DFT results

| Compound | Symmetry | System | Method | Remark | Result |
|---|---|---|---|---|---|
| anatase O2Ti | - | titanium-site magnesium, total magnetic moment 1 μB for q = -1 and 0 μB for q = -2 | HSE06 | one charge is never the lowest (negative U); from an extrapolated curve; such barriers missed their lab check, and real ones can be far lower | electron capture barrier from Marcus theory (initial charge state -1) 0.30 eV |
| monoclinic HfO2 | - | vacancy-sulfur pair (V(O)–S(O)), at O sites with 3 Hf neighbors (average 2.08 Å) and 3 Hf neighbors (average 2.08 Å), spin moment 0 μB in the +2 charge state and 1 μB in the +1 charge state, with the +1 charge state in a metastable structure | HISS | it has rearranged away from the named sites; such barriers missed their lab check, and real ones can be far lower | electron capture barrier from Marcus theory (initial charge state +2) 0.03 eV |
| HfZrO4 | Pc | vacancy of O next to a vacancy of Zr, on the O site with 1 Hf + 2 Zr neighbours at a mean 2.11 Å, net spin 0 μB at charge -2 and 1 μB at charge -3 | r²SCAN | from an extrapolated curve; such barriers missed their lab check, and real ones can be far lower | electron capture barrier from Marcus theory (initial charge state -2) 0.13 eV |
| 4H-CSi | P6_3mc | ruthenium interstitial, total magnetic moment 0 μB for q = 0 and 1 μB for q = -1 | r²SCAN | one charge is never the lowest (negative U); such barriers missed their lab check, and real ones can be far lower | electron capture barrier from Marcus theory (initial charge state 0) 0.03 eV; Marcus barrier for hole capture in charge state -1 0.53 eV |
| alpha-Al2O3 | - | aluminum-site arsenic, total magnetic moment 0 μB for q = +2 and 1 μB for q = +1 | r²SCAN | one charge is never the lowest (negative U); such barriers missed their lab check, and real ones can be far lower | electron capture barrier from Marcus theory (initial charge state +2) 0.61 eV; classical hole capture barrier at charge +1 from the configuration coordinate diagram 0.29 eV; Marcus barrier for hole capture in charge state +1 0.16 eV |
| beta-Ga2O3 | C2/m | Re on Ga's site, on the Ga site with 6 O neighbours at a mean 2.00 Å, net spin 2 μB at charge +2 and 3 μB at charge +1 | HSE06 | the carrier changes its orbital on the way; the host also self-traps holes; such barriers missed their lab check, and real ones can be far lower | Marcus barrier for hole capture in charge state +1 0.16 eV |
| diamond cubic Si | Fd-3m | As on Si's site next to Zn on Si's site, net spin 1 μB at charge 0 and 0 μB at charge -1 | DD-r2SCAN | such barriers missed their lab check, and real ones can be far lower | electron capture barrier from Marcus theory (initial charge state 0) 1.25 eV; Marcus barrier for hole capture in charge state -1 0.10 eV |
| monoclinic O2Zr | P2_1/c | zirconium-site technetium, net spin moment: 2 μB for charge -3, 1 μB for charge -4, metastable defect configuration for charge -3 | HISS | one charge is never the lowest (negative U); the carrier changes its orbital on the way; one vibration describes it poorly; such barriers missed their lab check, and real ones can be far lower | electron capture barrier from Marcus theory (initial charge state -3) 0.12 eV |
| bixbyite In2O3 | - | oxygen-site tellurium, net spin moment: 1 μB for charge +3, 0 μB for charge +2, metastable defect configuration for charge +3 | r²SCAN | it has rearranged away from the named sites; one charge is never the lowest (negative U); from an extrapolated curve; such barriers missed their lab check, and real ones can be far lower | electron capture barrier from Marcus theory (initial charge state +3) 0.13 eV |